Computed values

Ti2CoSb (titanium cobalt antimonide) in #11, lattice fixed to that of Zr2CoSb / PET-OMat-S (machine-learned potential) / shear modulus (Hill average): 30.34 GPa / Young's modulus (Hill average): 75.48 GPa / Poisson's ratio (Hill average): 0.244 / longitudinal speed of sound in a polycrystal: 3.941 km/s / transverse speed of sound in a polycrystal: 2.294 km/s / elastic Debye temperature: 279.6 K
LaPd2SbAs in P4/nmm / r2SCAN / formation energy: -1.02 eV per atom
CaZn intermetallic in #221 / PET-OMAD-S (machine-learned potential) / formation energy: -0.24 eV per atom
TiMnPdCd intermetallic in #47 / r2SCAN+SOC (remark: doubtful) / net magnetic moment: 0.40 μB per atom
V2AlC MAX phase, (10-10) in-plane biaxial strain of +0.75% / vdW-DF3-opt1 / density of states within about 0.2 eV of the Fermi level: 0.576 states/eV per atom
ZrCu2Ni2In intermetallic in #115, lattice fixed to that of YCu2Ni2In / r2SCAN (remark: doubtful: the average over energy may be far from the value at the Fermi level itself, and can even change the other way) / density of states within about 0.4 eV of the Fermi level: 0.647 states/eV per atom
scheelite-type SrMoO4 in #88 / DSH / calculated smallest direct gap: 6.984 eV
HfP2O6F2 in #164 / r2SCAN+D3(BJ) / formation energy: -3.06 eV per atom
TaMoCo4Al2 in P4/mmm, -0.75% biaxial strain in the (001) plane / r2SCAN / density of states within about 0.2 eV of the Fermi level: 0.289 states/eV per atom / spin polarisation near the Fermi level: 93.16 % / largest spin moment on one atom: 1.242 μB
NiPbH6 in R-3m / r2SCAN / bulk modulus: 47 GPa
HfSn3S7Se in #160, (0001) in-plane biaxial strain of -1.6% / r2SCAN / calculated band gap: 0.84 eV
Y3CoZn2 intermetallic in #123, at 3 GPa / optPBE-vdW (remark: doubtful: the average over energy may be far from the value at the Fermi level itself, and can even change the other way) / density of states within about 0.2 eV of the Fermi level: 0.766 states/eV per atom
Ti4FeZn in P4/mmm / HSE06 / calculated band gap: 0.00 eV
BaCaNH in #186, uniaxially strained by +1.2% along [0001] / HSE06 / calculated smallest direct gap: 2.766 eV / hole mass (harmonic mean over directions): 1.728 m_e / energy relative to the unstrained cell: 0.601 meV/atom / uniaxial stress, positive in tension: 0.833 GPa
Ba2SO in #51, P2/m chemical order, 50% hetero-pairs / r2SCAN / volume: 26.1 Å³ per atom
Sc5SeTe4 in #166 / r2SCAN / elastic constant C33: 99.05 GPa / elastic constant C44: 54.04 GPa / Poisson's ratio (Hill average): 0.290 / longitudinal speed of sound in a polycrystal: 4.561 km/s / transverse speed of sound in a polycrystal: 2.482 km/s / elastic Debye temperature: 284.0 K